Simulation summary

Task: estimate the r2SCAN result for hexagonal Li2BaSiO4 (space group P6_3cm).
Answer: isochoric specific heat at 298 K 0.579 J/(g K)

Task: estimate the r2SCAN+U result for rhombohedral AuCrF6 (space group R-3).
Answer: isochoric specific heat at 298 K 0.459 J/(g K)

Task: estimate the r2SCAN result for tetragonal La2Cu2O2SeS (space group P4mm).
Answer: isochoric specific heat at 298 K 0.331 J/(g K)

Task: estimate the r2SCAN+U result for monoclinic AgZnNiF6 (space group C2/c).
Answer: isochoric specific heat at 298 K 0.562 J/(g K)

Q: What does r2SCAN+rVV10 give for triclinic MgAl2Te2Se2 (space group P1)?
A: The isochoric specific heat at 298 K is 0.325 J/(g K).

Task: estimate the r2SCAN+rVV10 result for rhombohedral Ag2PtF6 (space group R-3).
Answer: isochoric specific heat at 298 K 0.365 J/(g K)

Q: What does r2SCAN give for monoclinic SrInF5 (space group C2/c)?
A: The isochoric specific heat at 298 K is 0.515 J/(g K).

Q: What does r2SCAN give for tetragonal RuOF (space group P4_2/m)?
A: The isochoric specific heat at 298 K is 0.422 J/(g K).

Q: What does r2SCAN+rVV10 give for Zn2SnSe4 (space group I-4)?
A: The isochoric specific heat at 298 K is 0.294 J/(g K).

Q: What does r2SCAN give for tetragonal Hf2ZrNi4Sb4 (space group I-42m)?
A: The isochoric specific heat at 298 K is 0.221 J/(g K).

Task: estimate the r2SCAN+U result for monoclinic BaMn(AsO4)2 (space group C2/m).
Answer: isochoric specific heat at 298 K 0.460 J/(g K)

Task: estimate the r2SCAN result for X1-Nd2SiO5.
Answer: isochoric specific heat at 298 K 0.370 J/(g K)

Task: estimate the r2SCAN+U result for monoclinic NiCrO(PO4) (space group C2/c).
Answer: isochoric specific heat at 298 K 0.599 J/(g K)

Task: estimate the r2SCAN result for spinel ZnAl2Se4.
Answer: isochoric specific heat at 298 K 0.371 J/(g K)

Q: What does r2SCAN give for monoclinic ordered YAgSe0.5S1.5 (space group Cm)?
A: The isochoric specific heat at 298 K is 0.332 J/(g K).

Task: estimate the r2SCAN result for tetragonal Ag5(PO4)Se (space group P4/nmm).
Answer: isochoric specific heat at 298 K 0.316 J/(g K)

Task: estimate the r2SCAN result for monoclinic Li3Zn2SbO6 (space group C2/m).
Answer: isochoric specific heat at 298 K 0.639 J/(g K)

Q: What does r2SCAN+U give for YNi2SbO6 (space group R3)?
A: The isochoric specific heat at 298 K is 0.452 J/(g K).

Task: estimate the r2SCAN+U result for tetragonal NiCoFeF6 (space group P4_2nm).
Answer: isochoric specific heat at 298 K 0.664 J/(g K)

Task: estimate the r2SCAN+rVV10 result for monoclinic Al2Se3 (space group Cc).
Answer: isochoric specific heat at 298 K 0.384 J/(g K)

Task: estimate the r2SCAN+rVV10 result for orthorhombic Sr2ZnP2 (space group Cmc2_1).
Answer: isochoric specific heat at 298 K 0.387 J/(g K)

Q: What does r2SCAN give for monoclinic LaSbF8 (space group P2_1/m)?
A: The isochoric specific heat at 298 K is 0.503 J/(g K).

Task: estimate the r2SCAN result for Sn3GeO5 (space group P21).
Answer: isochoric specific heat at 298 K 0.360 J/(g K)

Task: estimate the r2SCAN+rVV10 result for tetragonal CsAgO (space group I4/mmm).
Answer: isochoric specific heat at 298 K 0.264 J/(g K)